First-principles data

HfO2 (amorphous, 6.7 surface F per nm²), surface Hf atom (bonded to 7 O, and to F of the adsorbate; 3.8 Å below the adsorbate-free surface's top heavy atom) beside intact adsorbed F2, adsorbed at a surface density of 0.84 × 10¹⁴ per cm² by HSE06 ΔSCF on r2SCAN+rVV10 geometries (remark: its lab check passed, but had no case like this; one small patch, and a learned potential made the glass; the surface is metastable, as it has a lower form; partly dissociated, with a bond stretched by over 18%; its calibration, in a metal, may not carry over; at best metastable, as a reacted form is lower; less sure for a transition metal in a compound) -> binding energy E_b of the hafnium 4f7/2 level with respect to the vacuum level of the surface without adsorbates (calibrated to one measured line) 22.52 eV